1. orthorhombic FrRaSiPN$_{4}$ in Cmc2$_{1}$, No. 36, (010) face: r2SCAN+rVV10 CBM depth below vacuum (semi-local functional) -1.15 eV, semilocal IP 1.53 eV
2. orthorhombic ZnSbO$_{3}$F in Immm, No. 71, (010) face: r2SCAN+rVV10 CBM depth below vacuum (semi-local functional) 6.49 eV, semilocal IP 8.33 eV